Computed values

Nb3Ta2Mo2 (space group R-3m, no. 166) | PET-OMAD-S (machine-learned potential) (remark: without LO-TO splitting) | highest zone-center phonon 216 cm-1
ordered AlP0.2Sb0.8 (space group R3m, no. 160), ε_biax = +0.5% in the (0001) plane | HSE06 | theoretical band gap 0.9 eV
BeMg3S4 (space group I-42m, no. 121) | HSE06 | volume 20 Å³/atom
CoRuAl (space group I4mm, no. 107) | PBEsol | magnetic moment 0.7 μB/atom